First-principles data

r2SCAN run on orthorhombic Al6PAs5 (C222, orthorhombic), under biaxial strain of -1.5% in the (001) plane finished: volume per atom = 22 Å3/atom
PET-OMat-S (machine-learned potential) run on cubic Pt7Ni (Fm-3m, cubic) (remark: without LO-TO splitting) finished: maximum zone-center phonon frequency (no LO-TO splitting) = 196 cm^-1
PBEsol run on rhombohedral AlGeSb (R-3m, rhombohedral) finished: volume per atom = 27 Å3/atom
rev-vdW-DF2 run on orthorhombic RuP (ruthenium monophosphide) (Cmcm, orthorhombic) finished: volume per atom = 15 Å3/atom
OFR2 run on monoclinic Ag2Ga2GeO6 (C2/m, monoclinic), 12 GPa finished: calculated energy band gap = 1.1 eV
WC run on Ruddlesden-Popper Sr3Fe2O6 (I4/mmm, tetragonal), +4.5% [001]/[110] shear strain (remark: not the ground state) finished: density of electronic states g(E) within roughly 0.4 eV on either side of the Fermi level = 0.372 states/eV per atom, spin polarisation near the Fermi level = -69.95 %, largest local spin magnetic moment μ_spin = 3.539 μB
r2SCAN run on Mg2Zn2S3Te (P3m1) finished: me* = 0.21 m₀
r²SCAN+D3(BJ) run on Pt5Se6Te4 (P3m1), +2.25% uniaxial strain along [11-20] finished: avg. transverse strain εT = -0.886 %
AK13 run on AlVO4 (Fd-3m) finished: direction-averaged hole mass mh (harmonic mean) = 1.701 m₀
PET-OMAD-S (machine-learned potential) run on rhombohedral SnGe3 (R3m, rhombohedral), under biaxial strain of +0.5% in the (0001) plane finished: strain energy = 0.435 meV per atom, ⟨σ∥⟩ (tension positive) = 0.542 GPa
TM run on trigonal NbMoN (P31m, trigonal) finished: formation energy = -0.7 eV/atom
HSE06 run on orthorhombic SrZrO3 (strontium zirconate) (Pnma, orthorhombic) finished: calculated energy band gap = 5.3 eV
PBEsol run on tetragonal Fe3GaAl2 (P4/mmm, tetragonal) finished: density of electronic states g(E) within roughly 0.2 eV on either side of the Fermi level = 1.086 states/eV per atom, spin polarisation near the Fermi level = -70.93 %, largest local spin magnetic moment μ_spin = 0.789 μB
PBEsol run on AgCuPbSiTe4 (I-4) finished: direction-averaged hole mass mh (harmonic mean) = 0.331 m₀
HSE06 run on tetragonal CsRbLi2Te2 (P4mm, tetragonal) finished: formation energy = -1.2 eV/atom
PBEsol run on orthorhombic Sc2Ni2Ge (Immm, orthorhombic) finished: min. optical phonon freq. at Γ (imag. as negative) = 113.9 cm^-1
PBEsol run on tetragonal Zn2SiO4 (zinc silicate) (I-42m, tetragonal) finished: static εr = 7; vs measured: Zn2SiO4 (willemite, R-3): static permittivity 6.5 (ceramic, microwave frequency, up to 97% dense)
PET-OMAD-S+D3(BJ) (machine-learned potential) run on LiLa2NbO6 (P21/c), +4.5% shear strain between [001] and [010] finished: min. optical phonon freq. at Γ (imag. as negative) = 75.51 cm^-1
r2SCAN run on trigonal Ga3AlN3As (P3m1, trigonal) finished: unit cell dimension a = 3.339 Å, c lattice constant = 11.22 Å, crystallographic density Dx = 5.412 g cm⁻³, mean distance to the closest neighbouring atom = 2.011 Å
HSE06 run on monoclinic BaSrScSbO6 (Cm, monoclinic) finished: formation energy = -2.8 eV/atom
r²SCAN+rVV10 run on monoclinic Cu4Mg2SiGeS8 (Pm, monoclinic) finished: direction-averaged hole mass mh (harmonic mean) = 0.762 m₀
PBEsol run on tetragonal Sc2RuNi (P4/mmm, tetragonal) finished: volume per atom = 16 Å3/atom
r2SCAN run on TaMo3 (P4/mmm) finished: unit cell dimension a = 3.186 Å, c lattice constant = 6.388 Å, crystallographic density Dx = 12.01 g cm⁻³, mean distance to the closest neighbouring atom = 2.750 Å
optB88-vdW run on β-selenium dioxide, (001) biaxial strain, ε∥ = +1.6%, ε⊥ = 0 finished: strain energy = 1.525 meV per atom, ⟨σ∥⟩ (tension positive) = 1.362 GPa
HSE06 run on triclinic Hg2InAlI4 (P1, triclinic), under biaxial strain of +0.75% in the (001) plane finished: calculated lowest direct band-gap energy E_dir = 2.931 eV
HSE06 run on Hf2S (P63/mmc), +1.2% uniaxial strain along [11-20] (remark: without LO-TO splitting) finished: maximum zone-center phonon frequency (no LO-TO splitting) = 324 cm^-1
PBEsol run on half-Heusler TiCoSb (F-43m), -3% uniaxial strain along [110] finished: calculated energy band gap = 0.9 eV
LDA run on hexagonal CsKPdGe2 (P-6m2, hexagonal), under biaxial strain of +2% in the (10-10) plane finished: volume per atom = 39 Å3/atom
evGW0@PBEsol run on tetragonal InAlP2 (P-4m2, tetragonal) finished: calculated energy band gap = 2.2 eV; vs measured: Al0.5In0.5P (alloy, F-43m): smallest direct gap 2.61 eV (film, 6e+17 carriers per cm³, p-type cladding layer in laser structure, photoreflectance)
PBEsol run on In4Ga3AlSb8 (P-4m2) finished: min. optical phonon freq. at Γ (imag. as negative) = 27.09 cm^-1, direction-averaged lattice contribution to the thermal conductivity at 300 K = 10.25 W m⁻¹ K⁻¹, phonon thermal conductivity perpendicular to the c-axis at 300 K = 11.31 W m⁻¹ K⁻¹, c-axis κ_lat at 300 K = 8.138 W m⁻¹ K⁻¹, mean phonon thermal conductivity κph at 300 K, excluding phonon-isotope scattering = 10.33 W m⁻¹ K⁻¹
PBEsol run on tetragonal SrLa2Ag (P4mm, tetragonal) finished: calculated energy band gap = 0.0 eV
r2SCAN run on tetragonal Sc3RuAg2 (P4/mmm, tetragonal), uniaxial [001] strain of +2% finished: density of electronic states g(E) within roughly 0.2 eV on either side of the Fermi level = 0.652 states/eV per atom, strain energy = 2.399 meV per atom, tension-positive uniaxial stress = 1.715 GPa